Calculated properties

formula, system, theory, remark, result
"I atom transfer from adsorbed SiFI₃ to the Si-terminated C54-TiSi₂(111) surface, leaving SiFI₂*", -, RPBE//rev-vdW-DF2, "the reactant is unbound in this method, so this means little", activation barrier from the adsorbed reactant 0.17 eV
the reaction Al(CH3)(Cp)* → Al(Cp)* + CH3* on Al/Ir-terminated IrAl(110), -, r²SCAN+rVV10//rev-vdW-DF2, the same calculation in rev-vdW-DF2 missed its lab check, activation barrier from the adsorbed reactant 1.72 eV
cyclo[C(CH₃)(SiCl₂)CHCHCHCH]* → cyclo[C(CH₃)(SiCl)CHCHCHCH]* + Cl* on Si-terminated PtSi(011) (b < a < c), -, rev-vdW-DF2, this method missed its lab check, activation barrier from the adsorbed reactant 0.52 eV
the reaction CH3CH(CH3)NCHCH3* → CH3CH(CH3)NCCH3* + H* on Si-terminated CoSi2(111), -, rev-vdW-DF2, "this method missed its lab check; the barrier may be too low, as DFT didn't follow the whole path", activation barrier from the adsorbed reactant 0.53 eV; energy of the transition state relative to the gas-phase reactant -0.73 eV
the reaction SiCl2F* → SiClF* + Cl* on Si-terminated tetragonal MoSi2(112), -, rev-vdW-DF2, this method missed its lab check; the saddle has no imaginary mode on a rigid slab, activation barrier from the adsorbed reactant 0.17 eV
the reaction CCHCHC(CH)CHC* → CCHCHC(C)CHC* + H* on Ru(0001), -, RPBE//rev-vdW-DF2, -, activation barrier from the adsorbed reactant 0.18 eV
decomposition of surface-bound CH₂C(CH)O to surface-bound CH₂C(C)O and hydrogen adatom on Rh(111), -, optB88-vdW//rev-vdW-DF2, the same calculation in rev-vdW-DF2 missed its lab check, activation barrier from the adsorbed reactant 0.47 eV
the reaction Mo(OH)* → MoO* + H* on Mo(321), -, r²SCAN+rVV10//rev-vdW-DF2, the same calculation in rev-vdW-DF2 missed its lab check, activation barrier from the adsorbed reactant 1.04 eV
(CH₃)₃CN_ads → CH₃C(CH₂)(CH₃)N_ads + H_ads on silicon-terminated tetragonal WSi₂(112), -, RPBE//rev-vdW-DF2, -, activation barrier from the adsorbed reactant 1.69 eV
surface reaction Al(CH₃CH(CH₃)O)Cl₂(ads) → AlCl₂(ads) + CH₃CH(CH₃)O(ads) on the Al termination of Al₃Ti(110), -, rev-vdW-DF2, this method missed its lab check, activation barrier from the adsorbed reactant 0.86 eV; energy of the transition state relative to the gas-phase reactant -1.81 eV
CH₂CH_ads → C₂H₂_ads + H_ads on silicon-terminated TaSi₂(10-12), -, RPBE//rev-vdW-DF2, -, activation barrier from the adsorbed reactant 0.76 eV
the reaction C2H4* → CH2CH* + H* on Ru/Si-terminated CsCl-type RuSi(110), -, optB88-vdW//rev-vdW-DF2, the same calculation in rev-vdW-DF2 missed its lab check, activation barrier from the adsorbed reactant 1.01 eV; energy of the transition state relative to the gas-phase reactant 0.09 eV
AlH(CH₃)₂* → AlH(CH₃)* + CH₃* on the Al/Ni-terminated NiAl(110) surface with 12.8 preadsorbed Al atoms/nm², 0.94 nm² cell, rev-vdW-DF2, this method missed its lab check on clean surfaces' barriers; the surface itself rearranges, "activation barrier from the adsorbed reactant 0.27 eV; energy of the transition state relative to the gas-phase reactant -1.11 eV; energy of the transition state less that on the clean surface, both relative to the gas 0.29 eV"
Si(CH₃)₂* dissociation into SiCH₃* and CH₃* on Ir(111), -, r²SCAN+rVV10//rev-vdW-DF2, the same calculation in rev-vdW-DF2 missed its lab check, activation barrier from the adsorbed reactant 0.12 eV
SiCl₂F_ads → SiCl₂_ads + F_ads on silicon-terminated NiSi₂(111), -, r²SCAN+rVV10//rev-vdW-DF2, the same calculation in rev-vdW-DF2 missed its lab check, activation barrier from the adsorbed reactant 1.18 eV
*CH₃OH → *CH₂OH + *H on the N/Ti-terminated TiN(100) facet, -, r²SCAN+rVV10//rev-vdW-DF2, the same calculation in rev-vdW-DF2 missed its lab check, activation barrier from the adsorbed reactant 1.53 eV; energy of the transition state relative to the gas-phase reactant 0.69 eV
surface reaction SiHN(C(CH₃)(NCH₃))(CH₃)(ads) → SiN(C(CH₃)(NCH₃))(CH₃)(ads) + H(ads) on NiSi(111) (Ni/Si termination), -, RPBE//rev-vdW-DF2, the surface itself rearranges; the top lies below the separated reactants or products, activation barrier from the adsorbed reactant -0.35 eV
reaction Al(acac)* → Al* + acac* on Al-terminated RuAl(100), acac: acetylacetonate, RPBE//rev-vdW-DF2, -, activation barrier from the adsorbed reactant 0.84 eV
*CH₃C → *CH₂C + *H on the Co/Si-terminated CoSi(100) facet, -, optB88-vdW//rev-vdW-DF2, the same calculation in rev-vdW-DF2 missed its lab check, activation barrier from the adsorbed reactant 0.76 eV
Ta(CH₃)₃Cl* → Ta(CH₃)₂Cl* + CH₃* on Al-terminated Al₃Ta(110), -, rev-vdW-DF2, this method missed its lab check, activation barrier from the adsorbed reactant 0.64 eV
dissociation of adsorbed CH₂CH into adsorbed CH₂ and CH on Si-terminated ZrSi₂(021) (lattice parameters c < a < b), -, r²SCAN+rVV10//rev-vdW-DF2, the same calculation in rev-vdW-DF2 missed its lab check, activation barrier from the adsorbed reactant 1.00 eV
reaction Cu(iPr-amd)* → Cu* + iPr-amd* on Al-terminated θ-CuAl2(001) precovered with 3.8 CH3 per nm², "1.83 nm² cell, iPr-amd: N,N'-diisopropylacetamidinate", optB88-vdW//rev-vdW-DF2, the same calculation in rev-vdW-DF2 missed its lab check on clean surfaces' barriers; the surface itself rearranges; the layer rearranges into a lower form than its reference; the search may have missed a lower arrangement of the layer, "activation barrier from the adsorbed reactant 0.75 eV; energy of the transition state relative to the gas-phase reactant -3.98 eV; energy of the transition state less that on the clean surface, both relative to the gas -0.12 eV"
formation of CH* and O* from HCO* on the Mo/N-terminated β-Mo₂N(001) slab, -, RPBE//rev-vdW-DF2, -, activation barrier from the adsorbed reactant 1.04 eV
dissociation of Ta(NH₃)Br₄* into Ta(NH₃)Br₃* and Br* on N-terminated ε-TaN(10-11), -, rev-vdW-DF2, this method missed its lab check, activation barrier from the adsorbed reactant 0.00 eV
decomposition of surface-bound CH₃NC to surface-bound CH₂NC and hydrogen adatom on Co(0001), -, RPBE//rev-vdW-DF2, -, activation barrier from the adsorbed reactant 1.45 eV
reaction Me-amd* → CH3CNCH3* + CH3N* on Si-terminated IrSi(011) (axes b < a < c), "Me-amd: N,N'-dimethylacetamidinate", r²SCAN+rVV10//rev-vdW-DF2, the same calculation in rev-vdW-DF2 missed its lab check, activation barrier from the adsorbed reactant 0.80 eV